DFT results

formula	system	method	remark	result
rs-GaN doped with 6.25% O (anion-site basis) and containing 2.08% compensating cation vacancies (cation-site basis)	variable-cell relaxation to zero stress, Ga₄₇N₄₅O₃ supercell	r2SCAN+rVV10	-	effective coordination number of gallium 5.9; average bond length lav of Ga 2.098 Å; effective coordination number of nitrogen 5.8; average bond length lav of N 2.095 Å; effective coordination number of oxygen 5.5; average bond length lav of O 2.145 Å
rock salt GaN with Mg on 8.33% of the cation sites and Hf on 8.33% of the cation sites	stress-free, one quasi-random Ga40Mg4Hf4N48 cell	r2SCAN+rVV10	-	effective coordination number of gallium 5.9; average bond length lav of Ga 2.114 Å; effective coordination number of hafnium 5.9; average bond length lav of Hf 2.166 Å; effective coordination number of magnesium 5.9; average bond length lav of Mg 2.188 Å
zinc and zirconium co-doped GaN, hexagonal BN-like polymorph with planarity enforced, 12.5% and 12.5% of cation sites respectively	zero pressure, one Ga₃₆Zn₆Zr₆N₄₈ SQS	r2SCAN+rVV10	-	effective coordination number of gallium 3.6; average bond length lav of Ga 1.951 Å; effective coordination number of zirconium 4.3; average bond length lav of Zr 2.093 Å; effective coordination number of zinc 3.6; average bond length lav of Zn 2.032 Å
monoclinic (P21/c) HfO2 with Ga on 12.5% of the cation sites and Ta on 12.5% of the cation sites	stress-free, one quasi-random Hf24Ga4Ta4O64 cell	r2SCAN+rVV10	-	effective coordination number of gallium 5.3; average bond length lav of Ga 1.991 Å; effective coordination number of hafnium 6.6; average bond length lav of Hf 2.116 Å; effective coordination number of tantalum 6.4; average bond length lav of Ta 2.031 Å
monoclinic (P21/c) Hf0.5Zr0.5O2 with Ga on 9.38% of the cation sites and V on 9.38% of the cation sites	stress-free, one quasi-random Hf13Zr13Ga3V3O64 cell	r2SCAN+rVV10	-	effective coordination number of gallium 4.9; average bond length lav of Ga 1.949 Å; effective coordination number of hafnium 6.3; average bond length lav of Hf 2.109 Å; effective coordination number of zirconium 6.4; average bond length lav of Zr 2.122 Å
t-ZrO₂:Ga (P42/nmc) with 6.25% Ga on the cation sublattice and 1.56% charge-compensating V_O on the O sublattice	in-plane lattice fixed to the polar phase's (001) plane at -2% biaxial strain, most stable orientation of this phase, one Zr₃₀Ga₂O₆₃ special quasirandom structure	r2SCAN+rVV10	-	effective coordination number of gallium 4.1; average bond length lav of Ga 1.887 Å; effective coordination number of zirconium 6.7; average bond length lav of Zr 2.142 Å; effective coordination number of oxygen 3.3; average bond length lav of O 2.124 Å
zinc blende Ga0.75Sc0.25N with Gd on 4.17% of the cation sites	stress-free, one quasi-random Ga34Sc12Gd2N48 cell	r2SCAN+rVV10	-	effective coordination number of gallium 4.0; average bond length lav of Ga 1.963 Å; effective coordination number of scandium 4.0; average bond length lav of Sc 2.073 Å; effective coordination number of gadolinium 4.0; average bond length lav of Gd 2.227 Å
wurtzite GaN with Fe on 25% of the cation sites	stress-free, one quasi-random Ga36Fe12N48 cell	r2SCAN+rVV10	an electronic state is unsure	effective coordination number of gallium 4.0; average bond length lav of Ga 1.945 Å; effective coordination number of iron 4.0; average bond length lav of Fe 1.971 Å; effective coordination number of nitrogen 4.0; average bond length lav of N 1.951 Å